Simulation summary

Q: What does r2SCAN+rVV10 give for GeSb₂S₄ (R3̄m, rhombohedral) (biaxially strained by -3% in the (0001) plane)?
A: The calculated energy gap is 0.49 eV.

Task: estimate the DFT (r2SCAN) result for AlCu₂ (P2₁/m, monoclinic).
Answer: lowest zone-center optical phonon frequency (negative if imaginary) 69.68 cm-1

Q: What does DFT (LDA) give for CaAlF6 (Fm-3m) (+0.75% uniaxial strain along [111])?
A: The volume per atom is 15.6 Å^3/atom.

Q: What does SG4 give for ordered CoGa₀.₅Al₀.₅ (P4/mmm, tetragonal)?
A: The average DOS within approximately ±0.2 eV of the Fermi level is 0.583 states/eV per atom and the mean magnitude of the group velocity on the Fermi surface is 2.465 10⁵ m/s.

Task: estimate the r2SCAN+D3(BJ) result for AlClBrI (P2₁/m, monoclinic).
Answer: lowest zone-center optical phonon frequency (negative if imaginary) 16.70 cm-1

Task: estimate the PET-MAD-S 1.6 (machine-learned potential) result for Cu₃Nb₄ (P6/mmm, hexagonal).
Answer: volume per atom 15.3 Å^3/atom

Task: estimate the DFT (r2SCAN) result for YB2C2 (I4/mcm).
Answer: volume per atom 10.2 Å^3/atom

Q: What does WC give for BaAuSn (P63/mmc) (remark: doubtful: it relaxed to a cell whose proportions differ from the given one's by over 8%)?
A: The lowest zone-center optical phonon frequency (negative if imaginary) is 37.46 cm-1.

Task: estimate the DFT (r2SCAN) result for Sc₂O₂Se (P3̄m1, trigonal) (uniaxial [0001] strain of -2%).
Answer: mean lateral strain ε_lat 0.581 %

Task: estimate the HSE12+SOC result for Ge₂ScSbSe₅ (R3m, rhombohedral) (remark: doubtful: the gap is so narrow that the bands may be crossed or inverted).
Answer: calculated energy gap 0.10 eV

Task: estimate the DFT-PBEsol result for half-Heusler PtHfGe (uniaxial [001] strain of +3.6%).
Answer: calculated direct band gap 1.110 eV

Task: estimate the DFT-PBEsol result for ThCr2Si2-type Co₂SrSi₂ (biaxially strained by +0.5% in the (001) plane).
Answer: volume per atom 15.9 Å^3/atom

Q: What does DFT-PBEsol give for Ga2Al3P5 (R3m) (at 2 GPa)?
A: The lowest zone-center optical phonon frequency (negative if imaginary) is 62.87 cm-1, the average high-frequency dielectric constant is 9.114, the directionally averaged long-wavelength refractive index is 3.019 and the refractive index difference ne − no is -0.019.

Task: estimate the rVV10 result for Au₂GeTe₃ (Cmc2₁, orthorhombic) (remark: doubtful: the cells may differ in a second way, such as a distortion that only some of them made, so their differences needn't come from the stated change).
Answer: volume per atom 32.1 Å^3/atom

Q: What does DFT (r2SCAN) give for SnHfO₄ (I4̄m2, tetragonal) (remark: without LO-TO splitting)?
A: The highest-frequency Γ mode without LO–TO splitting is 721 cm-1.

Task: estimate the DFT (r2SCAN) result for Sn₄Co₂Mn (R3̄m, rhombohedral) (remark: without LO-TO splitting).
Answer: highest-frequency Γ mode without LO–TO splitting 218 cm-1